[r2SCAN] ReTcB4 (#59): bulk modulus B = 338 GPa
[r2SCAN] Be2GeO4 (#31): volumetric mass density = 3.92 g/cm³, cohesive energy = 5.64 eV/atom [experiment: Be2GeO4 (R-3): density = 3.868 g/cm³]
[PBEsol] PbCuOSe (#129): shear modulus μ = 19 GPa, Young's modulus = 48 GPa
[r²SCAN+rVV10] ThW6Te8 (R-3): computed energy gap = 0.56 eV
[AMSET without the carriers' screening of phonons (r²SCAN's bands fitted to HSE06's, with spin-orbit coupling)] Cd4Sb3As (#4), temperature: 600, bands: hse06, carriers: electrons, doping: 19: thermoelectric power from AMSET for 10¹⁹ electrons/cm³ at 600 K = -282 uV/K, n-type PF_max at 600 K calculated with AMSET = 36.2 μW/(cm K²), peak n-type thermoelectric power factor S²σ at 600 K along the most favorable axis, from AMSET = 39.4 μW/(cm K²), AMSET n-type PF_best/PF_worst at 600 K and the optimal doping for the best axis = 1.2, peak n-type ZT at 600 K with an assumed lattice thermal conductivity = 1.11
[HSE06] CrIrTeO6 (P42nm): average volume per atom = 10.7 Å3/atom
[r2SCAN] Si3H4 (#122): E_form = 0.05 eV/atom
[r2SCAN] YHg2 (#191): magnetic moment = 0.08 μB per atom
[r2SCAN] LiMg2Ag (#225): shear modulus μ = 28 GPa, Young's modulus = 71 GPa
[Meep, on r²SCAN] BaOs4B4 (#86): image contrast of the mask's dense lines = 95.8 %, two-pitch best-focus delta of the mask = 6.4 nm
[r2SCAN] CrCl2 (#58): computed energy gap = 1.51 eV
[r2SCAN] La2IrSi(001) surface (#38): surface energy γ = 0.69 J/m2
[r2SCAN] NaCa2Lu2AsS4 (C2/m), (101) surface: surface energy γ = 0.58 J/m2
[r2SCAN] Ac2CTe (#166): volumetric mass density = 8.06 g/cm³, ΔE vs. competing phases = 152 meV atom⁻¹, cohesive energy = 5.10 eV/atom
[r2SCAN] ScHf5N5 (#12): room-temperature resistivity = 34.5 μΩ·cm
[r²SCAN+rVV10] BeO (#62): shear modulus μ = 144 GPa, Young's modulus = 350 GPa [experiment: BeO (P63mc): Young's modulus = 400 GPa (fiber); BeO (bromellite, P63mc): shear modulus = 161.8 GPa (ultrasonic)]
[r2SCAN] Sc4MgB4N3 (P-3m1): average volume per atom = 10.6 Å3/atom
[PBEsol] calcite-type GaBO3 (R-3c), temperature: 300, grain: 20: κ_L in the highest-conductivity direction (BTE, PBEsol, 300 K) = 16.48 W/m-K, directionally averaged isotopically pure lattice thermal conductivity κ_lat at room temperature from the Boltzmann transport equation with the PBEsol functional = 16.31 W/m-K, four-phonon scattering fraction for heat-carrying phonons at room temperature (BTE, PBEsol) = 3.3 %, Λ_50 (PBEsol phonon BTE, 300 K) = 35.9 nm, κ_lat (a axis, 300 K, PBEsol BTE) = 15.83 W/m-K, κ_L along b at room temperature (BTE, PBEsol) = 15.83 W/m-K
[r2SCAN] Co2Ti10N5I3 (P-4m2): average volume per atom = 17.7 Å3/atom
[r2SCAN] TaSb2 (#12): average volume per atom = 22.7 Å3/atom
[r2SCAN] CrTiO2N (#2): maximum local moment m_max = 2.32 μ_B, saturation magnetic polarisation J_s = 0.00 T, E(lowest non-FM order) − E(FM) = -92.6 meV per magnetic atom
[r2SCAN] LuSc6Se8 (#225): E_form = -1.91 eV/atom
[HSE06] zinc-blende GeSi: computed direct gap E_g^dir = 2.50 eV, volumetric mass density = 3.91 g/cm³
[PBEsol+U, on the structure from r²SCAN, of the electrons alone, at long wavelengths] Gd3W2P3N12 (#230): refraction index = 3.261, optical birefringence = 0.000
[r2SCAN] Ta5Fe6GeSb4 (#1): average volume per atom = 16.3 Å3/atom
[r2SCAN] Ca2PtO4 (#61): volumetric mass density = 6.35 g/cm³, ΔE vs. competing phases = 36 meV atom⁻¹, cohesive energy = 5.21 eV/atom
[r²SCAN+rVV10] MgAl2SiP4(110) surface (#121): surface energy γ = 1.10 J/m2
[r2SCAN] NaVO3 (#161): clamped-ion dielectric permittivity ε(∞) = 5.12, lowest zone-center optical phonon frequency = 101 cm-1, maximum zone-center phonon frequency with LO-TO splitting = 934 cm-1
[r2SCAN] hexagonal Ni2Si(11-20) surface, spin polarisation off: electron work function = 5.09 eV [experiment: Ni2Si (Pnma): work function = 4.79 eV (polycrystal)]
[HSE06] LaBiTh2O4 (#123): computed direct gap E_g^dir = 0.99 eV, volumetric mass density = 9.53 g/cm³, ΔE vs. competing phases = 106 meV atom⁻¹
[perturbation theory (r²SCAN)] Zn2AuInTe4 (#82), temperature: 600, bands: hse06, carriers: holes, doping: 19: AMSET input high-frequency relative permittivity = 10.4
[r²SCAN+U] Ca3Cu2O5 (Immm): maximum local moment m_max = 0.55 μ_B, saturation magnetic polarisation J_s = 0.00 T, E(lowest non-FM order) − E(FM) = -155 meV per magnetic atom